Calculations on a N_Si center in zinc-blende Si0.5Ge0.5 (an ordered alloy, charge 0, spin 1/2, about Td symmetry, nucleus: Ge with 4 Si at 2.40 to 2.43 Å, 4.1 Å from the atom with the most spin, mean of 12 alike) with PBEsol on HSE06 geometries (remark: the isotropic part lacks core polarization) yield an isotropic component of the germanium-73 hyperfine tensor of -9.39 MHz and a b(⁷³Ge) (hyperfine tensor with A∥ = a + 2b) of -0.43 MHz.
Calculations on a N_O center in rutile GeO2 (charge 0, spin 1/2, about C2v symmetry, nucleus: Ge with 6 O at 1.88 to 1.91 Å, 4.35 Å from the atom with the most spin) with r2SCAN on HSE06 geometries (remark: the isotropic part lacks core polarization) yield an isotropic component of the germanium-73 hyperfine tensor of 1.49 MHz and a b(⁷³Ge) (hyperfine tensor with A∥ = a + 2b) of 0.04 MHz.
Calculations on a vacancy of Ge in diamond-cubic Ge in Fd-3m (at the measured lattice, charge -1, spin 1/2, about Cs symmetry, nucleus: Ge with 3 Ge at 2.48 to 2.57 Å, 3.49 Å from the atom with the most spin, mean of 2 alike) with DD-PBE0 on HSE06 geometries (remark: probably depends on the cell's size; sensitive to the k-mesh; the isotropic part lacks core polarization) yield an isotropic component of the germanium-73 hyperfine tensor of -18.1 MHz and a b(⁷³Ge) (hyperfine tensor with A∥ = a + 2b) of -1.28 MHz.
With r2SCAN on HSE06 geometries, we obtain for the (Ge_Si + H_i) complex in 4H-SiC (4H polytype, charge 0, spin 1/2, on the quasi-cubic site of Si, about Cs symmetry, nucleus: Ge with 4 C at 1.95 to 1.96 Å, part of the defect, 2.5 Å from the atom with the most spin) (remark: this charge is never the stable one; the isotropic part lacks core polarization) an isotropic component of the germanium-73 hyperfine tensor of -6.00 MHz and a b(⁷³Ge) (hyperfine tensor with A∥ = a + 2b) of -0.39 MHz.